HSE06-D3(BJ)//r2SCAN+rVV10 run on bare GaAs(111)B-(2×2), neutral Si atom on As's site, 1.66 nm² surface cell (remark: r2SCAN+rVV10 missed its lab check) finished: segregation energy E(adatom) − E(L5) = -0.73 eV, ΔE_seg, 5th atomic layer → outermost-layer site bearing an adatom (< 0 if favourable) = -0.16 eV, ΔE(5 → 1, threefold site) for segregation between atomic layers (negative if favourable) = -0.18 eV, segregation energy E_seg in the third atomic layer relative to the fifth (negative if favourable) = 0.02 eV
rev-vdW-DF2 run on β-Si3N4(0001) with 6.0 NH2 and 6.0 NH per nm², band of the symmetric N-C stretch of CH3 bonded to N (3 modes per cell) at the reacting site after the step N-H* + Hf(NMe2)4 → N-Hf(NMe2)3* + HNMe2, 1.5 nm² cell (remark: not checked against measurements; the product may have lower forms) finished: infrared intensity I_⊥ (per cell, field perpendicular to the surface plane) = 7.8 km/mol
r²SCAN run on amorphous mixed oxide of indium, gallium and zinc in the atomic proportions 3:1:2, O atom (bonded to 4 In; 3.90 Å from the defect) at an O vacancy with one H 3.6 Å away (charge -1; as H on metal; the missing O was bonded to 3 In and 1 Ga; the metals nearest to the vacant site are Zn at 1.5 Å, Ga at 1.6 Å, In at 2.5 Å, Zn at 2.8 Å and Zn at 3.5 Å) (remark: not checked against measurements; a learned potential made the glass; it may ionize in a larger cell; metals trap two of the electrons, and in HSE06 such forms are almost never as stable as charge +1; without the cell's charged background, about 0.2 eV higher per unit of positive charge; with the core hole its sign may differ) finished: initial-state O 1s core-level binding energy shift relative to the O average in the defect-free film = -0.14 eV, change in the atom's initial-state O 1s binding energy on introducing the defect = -0.07 eV
r2SCAN molecular dynamics run on Cl:Si0.5Ge0.5(100)-2×1 with one terminal Cl on each of the two atoms of every dimer, one impact of a neutral 25 eV Ar atom, incidence normal to the surface, impact site 0.1 Å from the uppermost Si atom, passing 0.64 Å from Cl sitting 1.9 Å above the top and 0.10 Å from Si sitting at the top, target at 0 K, depths relative to the host's topmost atom, positive down (remark: one trajectory, not a mean) finished: nearest-neighbor distance of the projectile at t = 1.2 fs = 3.68 angstrom, nearest-neighbor distance of the projectile at t = 7.1 fs = 3.04 angstrom, nearest-neighbor distance of the projectile at t = 13 fs = 2.42 angstrom, nearest-neighbor distance of the projectile at t = 19.3 fs = 1.86 angstrom, nearest-neighbor distance of the projectile at t = 25.6 fs = 1.67 angstrom, nearest-neighbor distance of the projectile at t = 29.6 fs = 1.84 angstrom
rev-vdW-DF2 run on layer of N adatoms on Si-terminated IrSi(011), b<a<c, N areal density 5.1 nm⁻² (remark: this method missed its lab check on pure metals; the layer reconstructs the surface, and other reconstructions may be lower; metastable, as a structure with two adatoms bonded lies lower) finished: ⟨E_ads⟩ per N, reference NH3(g) − 3/2 H2(g), negative if exothermic = 1.52 eV
HSE06 on r2SCAN geometries run on Si (space group #227), calcium interstitial at the extrinsic Frank partial, Burgers vector 1/3⟨111⟩, line along ⟨110⟩, fault plane (111), core structure: 5/7 ring, with every atom fourfold, one defect per 15.4 Å of line (remark: not checked against measurements) finished: most stable charge state at the dislocation core with the Fermi level at mid-gap = 2 e, lowest-formation-energy charge state in the bulk crystal, E_F at midgap = 2 e, (+2/+1) transition level above the bulk valence band maximum for the defect at the dislocation core = 0.58 eV, bulk defect level (+2/+1) above E_v = 0.92 eV
r²SCAN run on Cu substituting for Si at the coincidence interface of tetragonal MoSi2(110) with Ta-terminated WC-type TaN(0001), solute coverage 1 atom per 0.71 nm², 4:9 coincidence cell, 0.1° rotation, TaN strained 2.8% and 2.5% (remark: not checked against measurements; an idealized interface, with no sites tried inside the TaN; the host has moments that may be an artifact; the conductor would break within itself first) finished: surface segregation energy from a substitutional site in bulk MoSi2 to the TaN fracture surface (negative if favorable) = -0.41 eV
ωB97X-D3(BJ) run on transition state of the gas-phase abstraction Ir(acac)(cod) + CH3 → Ir(CH3C(O)CHC(CH2)O)(cod) + CH4, doublet path; acac: acetylacetonate, cod: 1,5-cyclooctadiene finished: absolute frequency of the imaginary mode = 1648 cm-1, q_Hirshfeld (first reactant fragment) = -0.02 e, integrated spin density on the atoms of reactant 1 = 0.45